DFT-LDA run on polar orthorhombic HfO2 (space group 29) with cation-site Ba at 3.12% and compensating O vacancies on 1.56% of the O sublattice, (111)-oriented film, ε = +2% (biaxial), one Hf31BaO63 special quasirandom structure, monodomain, x1 along the long cell axis, x3 along P referenced to fluorite (remark: not checked against measurements) finished: piezoelectric strain coefficient d33,f of a clamped thin film, normal to the film plane = -0.92 pm/V
HSE06 ΔSCF on r2SCAN geometries run on monoclinic HfO2 (P21/c), interstitial Au, charge +3, atom: O with 1 Au at 1.99 Å and 3 Hf at 2.17 to 2.28 Å, 2.0 Å from the defect (remark: such values missed their lab check) finished: O 1s BE shift referenced to the same crystallographic site in the pristine host = 1.94 eV, ΔEB(O 1s) relative to the perfect-crystal O site average = 1.68 eV
RPBE on rescaled r2SCAN geometries run on IrO2 (P42/mnm), F trapped at a vacancy of O, F next to 3 Ir and 1 O (remark: not checked against measurements) finished: ZPE-uncorrected E_bind(F_i–vacancy) with attraction taken as positive = 5.04 eV, Eb(F–vacancy) for interstitial F (positive = bound, incl. r²SCAN ZPE) = 5.05 eV
GGA-PBEsol run on Nb (Im-3m), interstitial H (remark: not checked against measurements) finished: relative formation energy of H (most stable site = 0) = 0.00 eV
rev-vdW-DF2 run on reaction Ni(EtCp)* → Ni* + (EtCp)* on Al/Ni-terminated NiAl(110) finished: Ni-C separation at the saddle point for the dissociating bond = 2.95 Å, modulus of the imaginary harmonic frequency of the transition structure on a rigid slab = 61 cm-1, net atomic Bader charges summed over the adsorbate in the transition state = -1.16 e, ZPE difference between transition state and initial state = -0.09 eV
r2SCAN meta-GGA run on S at the Σ11 (113)[1-10] symmetric tilt grain boundary in fcc Rh, interstitial, 2.78 solute atoms/nm² finished: minimum S-Rh internuclear distance = 2.17 Å, QTAIM (Bader) atomic charge of the S solute = -0.29 e, expansion normal to the boundary relative to the clean boundary = 0.28 Å
r2SCAN+rVV10//rev-vdW-DF2 run on OBO adsorbed on Ru(0001) (remark: the same calculation in rev-vdW-DF2 missed its lab check) finished: reaction energy to form it from the gases H2O, BH3 and H2 = -2.99 eV
PBEsol + non-self-consistent spin-orbit coupling on rescaled r2SCAN geometries run on molybdenum (Im-3m, no. 229), unsupported 3-nm-thick nanosheet with (100) faces, made, thickness 19 ML, temperature 300 K, current direction [001] (remark: not checked against measurements) finished: ballistic-limit G/W = 29.1 G₀/nm, area-normalized ballistic conductance = 0.757 ×10¹⁵ S/m², conductance per unit cross section relative to bulk in the ballistic limit = 0.585, σ/σ_bulk in the constant relaxation time approximation with τ = τ_bulk = 0.383
PBEsol + defect scattering theory run on IrAl (Pm-3m), Co on Al's site (remark: not checked against measurements; may not be converged with the cell's size; spin-orbit coupling would change it; the functionals differ widely) finished: Δρ0/c in the dilute limit = 21.9 μΩ cm per at.%
GGA-PBEsol run on α-cristobalite SiO2(101) slab bearing 4.9 single silanols (≡Si-OH) per square nanometer of surface, band of the bend of CH bonded to two C and Ru (mixed with the C-C stretch of CH bonded to two C and Ru; the 4th highest in wavenumber of 5 such; 2 modes per cell) at the reacting site after the step O-H* + Ru(EtCp)(dmpd) → O-Ru(EtCp)* + Hdmpd (dmpd = 2,4-dimethylpentadienyl), simulation cell of 1.6 nm² (remark: not checked against measurements; the product may have lower forms; rough, from few k-points) finished: in-plane IR intensity per cell (x + y) = 35 km/mol
GGA-PBEsol run on Co substituting for Cu at the (211) twin boundary in θ-CuAl2, one solute atom per 0.74 nm² (remark: not checked against measurements) finished: minimum segregation energy over all sites, relative to a substitutional site in bulk CuAl2 (negative if bound) = -0.29 eV
HSE06 on r2SCAN geometries run on a-InGaZnO (In:Ga:Zn = 1:1:4), O atom (bonded to 1 Ga and 2 Zn; 2.03 Å from the defect) at an O vacancy (charge +2; the missing O was bonded to 1 Ga and 3 Zn; nearest metals Zn at 2.2 Å, Zn at 2.4 Å, Ga at 2.4 Å, Zn at 2.6 Å and Ga at 3.1 Å) (remark: such values missed their lab check; a learned potential made the glass) finished: ¹⁷O quadrupole coupling C_Q (eQV_zz/h) = 4.43 MHz
CCSD(T)//ωB97X-D3(BJ) run on gas-phase ion-pair formation e⁻ + BCl2(NMe3) → BCl(NMe3)⁺ + Cl⁻ + e⁻ (remark: not checked against measurements) finished: thermochemical reaction threshold ΔE(0 K) = 6.84 eV
r2SCAN-D4//PBE0-D3(BJ) run on gas-phase reaction Hf(NEt2)4 + HF → HfF(NEt2)3 + HNEt2 (remark: not checked against measurements; the reactants first form a complex; the barrier from the reactants' complex may be much higher) finished: one-step barrier height in enthalpy at 298 K with respect to the free reactants = -51.3 kJ/mol
r2SCAN+rVV10 run on wurtzite AlN with Zn on 25% of the cation sites and W on 8.33% of the cation sites, stress-free, one quasi-random Al32Zn12W4N48 cell, uniform polarization reversal through the layered hexagonal structure (remark: not checked against measurements; a structure wasn't relaxed in its final electronic state; an electronic state is unsure; a structure has almost no gap, so the k-mesh may be too coarse) finished: switching barrier Eb = 208.1 meV per formula unit, ΔE between final and initial polarization states, E_final − E_initial, with dopants kept on their original sites = 20.1 meV per formula unit
PBEsol ΔSCF on r2SCAN+rVV10 geometries run on bare Ir(111), Cl atom (bonded to Si) of intact adsorbed SiCl4, coverage 0.98 per nm² (remark: its lab check passed, but had no case like this; at best metastable, as a reacted form is lower; a charge-transfer final state, so the main line may lie higher) finished: BE(Cl 2p3/2) relative to the Fermi edge with single-line experimental calibration = 198.77 eV
LC-ωPBE-D3(BJ)/SMD//B3LYP-D4 run on aqueous hydrolysis of the germanium model compound GeH(GeH3)2-GeH3 at the Ge-Ge bond, pure water, 3 explicit water molecules added, direct reaction, no adduct formed (remark: this method missed its lab check; rough, as its top isn't a saddle; ωB97M-V's barriers for Ge and SiGe are far above those from measured etch rates) finished: effective activation Gibbs energy at 25 °C (maximum rise above the lowest preceding minimum, reactants included) = 190.7 kJ/mol, log₁₀(k_TST/s⁻¹) per bond (pure H₂O, 25 °C) = -20.6
rev-vdW-DF2//r2SCAN+rVV10 run on clean TiN(100) surface, HfCl4 adsorbed on a full inhibitor layer of pyridine (bound by pyridine → C5H4N* + ½ H2; 4.5 per nm²), supercell area of 1.78 nm² (remark: not checked against measurements) finished: energy of molecular adsorption, with negative values meaning bound = -0.33 eV
RPBE//r2SCAN+rVV10 run on hydroxylated monoclinic ZrO2(-111), with 4.5 bridging OH per nm², after adsorbing 4.5 HCl per nm², reaction HCl(g) → HCl(surface, split or whole), 1.33 nm² cell (remark: not checked against measurements; a rebuilt layer, which a real surface needn't reach) finished: average ΔE of reaction over the coverage range from zero to the present coverage = -0.86 eV, average reaction energy from 3.0 per nm² to this coverage = -0.40 eV
r2SCAN meta-GGA run on O vacancy near the interface of HfO2/SiO2 on Si(110), 1.0 Å into the amorphous SiO2 from interface 2, the first interface of SiO2 with HfO2, at a site bonded to 2 Hf + 1 Si, Fermi level at the VBM of Si, against O2 molecules (remark: one site in one model; not checked against measurements) finished: formation energy for a defect charge of +1 = 6.05 eV, formation energy for a defect charge of 0 = 5.50 eV
scalar-relativistic Hartree-Fock run on isolated neutral Ru–Ir diatomic system, b = 0 trajectory on the lowest electronic state found, as a function of relative translational energy (remark: not checked against measurements) finished: turning-point distance for a collision energy of 300 eV = 0.959 Å, turning-point distance for a collision energy of 1000 eV = 0.730 Å, turning-point distance for a collision energy of 3000 eV = 0.536 Å
r2SCAN meta-GGA run on am-In2O3, O atom (neighbours In at 2.11 Å (which has 5 O), In at 2.13 Å (6 O), In at 2.16 Å (6 O), In at 2.44 Å (5 O)), defect-free, melt-quenched sample 4 (remark: not checked against measurements; a learned potential made the glass) finished: initial-state O 1s binding energy relative to the average for oxygen in the defect-free film = 0.10 eV
scalar-relativistic LDA run on isolated neutral Ti–Te diatomic system, b = 0 trajectory on the lowest electronic state found, as a function of relative translational energy (remark: not checked against measurements) finished: turning-point distance for a collision energy of 1 eV = 1.825 Å, turning-point distance for a collision energy of 3 eV = 1.764 Å, turning-point distance for a collision energy of 10 eV = 1.624 Å, turning-point distance for a collision energy of 30 eV = 1.410 Å, turning-point distance for a collision energy of 100 eV = 1.128 Å, turning-point distance for a collision energy of 300 eV = 0.858 Å
HSE06 hybrid DFT run on near-interface O vacancy with H incorporated in an amorphous Al2O3/bixbyite In2O3(001) stack, 1.9 Å into the a-Al2O3 from interface 1 (remark: one site in one model; the passivant doesn't stay bonded at the defect; its depth differs with its charge) finished: net spin polarization N↑ − N↓ in charge state +3 = 0.00 Bohr magnetons, length of the shortest bond formed by the H atom, with O, charge state +3 = 0.969 Å, partial charge of the hydrogen atom from intrinsic atomic orbitals, charge state +3 = 0.40 e